First-principles data

Mg2CaAs2 [P-3m1, #164], substitutional Pr impurity at the Ca site | r2SCAN with HSE06 band edges (remark: 4f levels left out) | ε(1+/0) − E_v 1.61 eV | E_c − ε(1+/0) 0.30 eV
LaAgOTe [P4/nmm], Te vacancy, in the growth that favours it most | r2SCAN with HSE06 band edges | defect formation enthalpy with the Fermi energy at midgap 1.86 eV
Ce3Ni2B2N3 [I4/mmm], (103) surface, ending in Ce over Ce and Ni and, on the other side, ending in Ce over Ni | r²SCAN | averaged surface energy E_surf 1.97 J/m2 | mean surface stress (f_xx + f_yy)/2 (tension positive) 0.0 N/m
IrP2 [P21/c, #14], interstitial H, at the defect's most favorable μ limit | r2SCAN with HSE06 band edges (remark: further charges may be stable) | defect formation enthalpy with the Fermi energy at midgap 1.80 eV
η-Ta2N3 [Pnma, #62], neutral N monovacancy, N-rich chemical potential, lattice site 4c, frac. coords. [0.28, 0.25, 0.2] | r²SCAN (remark: Another defect let the crystal relax to a form that is 3 meV per atom lower, so the crystal may be unstable, though in a metal so small a gain may come from the sampling of k-points) | energy of formation 1.51 eV
K2GeAs2 [Ibam, #72], As monovacancy, at the defect's most favorable μ limit | r2SCAN+rVV10 with HSE06 band edges | formation energy (charge +3, Fermi level at VBM) 1.34 eV | formation energy (charge +2, Fermi level at VBM) 0.78 eV | formation energy (charge +1, Fermi level at VBM) 0.62 eV | formation energy (charge 0, Fermi level at VBM) 1.12 eV | formation energy (charge -1, Fermi level at VBM) 1.98 eV
HgZnSe2 [Pna21], F on Se's site, site 4a at 0.07 0.61 0.65 | HSE06 | ε(1+/0) − E_v 1.07 eV | E_c − ε(1+/0) 0.00 eV
Al2CaSiO6 [Cc, #9], Si monovacancy | HSE06 (remark: further charges may be stable) | ε(2+/1+) − E_v 0.00 eV | E_c − ε(2+/1+) 6.64 eV | ε(1+/1−) − E_v 2.02 eV | E_c − ε(1+/1−) 4.63 eV | ε(1−/3−) − E_v 2.86 eV | E_c − ε(1−/3−) 3.79 eV
BaGe2 [Pnma], B on Ge's site, site 8d at 0.19 0.06 0.65, in the growth that favours it most | r2SCAN with HSE06 band edges | formation energy (charge -1, Fermi level at VBM) 2.86 eV
MnCo3La4O12 [P-1, #2], (100) slab, terminated by O over O and O and, on the other side, terminated by 2 O over O | r²SCAN | averaged surface energy E_surf 1.39 J/m2 | mean surface stress (f_xx + f_yy)/2 (tension positive) 1.1 N/m
NiTa2S6 [C2/m, #12] | r2SCAN+rVV10 | atomic volume 19.0 Å³ per atom
AlAsO4 [P3121], interstitial H | r2SCAN with HSE06 band edges | no. of unpaired electrons for defect charge +1 0.00 | no. of unpaired electrons for defect charge 0 1 | no. of unpaired electrons for defect charge -1 0.00
monoclinic HfO2, Si–N complex (Si_Hf–N_O) | HSE06 (remark: some electrons of N_O–Si_Hf(-3) may be the host's own; some electrons of Si_Hf(-2) may be the host's own) | E_b for n-type limit, E_F = E_c (> 0 is attractive) -0.71 eV
C12H8CdN8S2 [P-1], neutral H vacancy, site 2i at 0.43 0.51 0.23, H-rich | r2SCAN+rVV10 | formation energy without structural relaxation 2.80 eV | total magnetic moment change ΔM 1 Bohr magnetons
B0.923In0.077P [F-43m], random alloy | r²SCAN | formation energy -0.34 eV/atom
Ru2SrGe2 [I4/mmm, #139], (001) slab, terminated by half a layer of Sr over Ge | r²SCAN | surface energy σ 1.02 J/m2